DFT results

We ran r2SCAN meta-GGA on Ti at the Σ11 (332)[1-10] symmetric tilt grain boundary of fcc Cu (Cu substitutional site, 3.3 Å off the boundary plane, 1 solute/1.20 nm²) (remark: this method missed its lab check) and found that its segregation energy relative to a substitutional site in bulk Cu (negative = favorable segregation) is -0.08 eV.
We ran r2SCAN meta-GGA on Ru at the coincidence interface of Cu(111) with Ta-terminated WC-type TaN(0001) (substituting on the most open Cu site, one solute atom per 0.66 nm², matched at 4:3 surface cells, rotated by 30°, TaN strained by -0.6% and -0.6%) (remark: not checked against measurements; an idealized interface, with no sites tried inside the TaN) and found that its segregation energy relative to a substitutional site in bulk Cu (negative = favorable segregation) is -1.05 eV.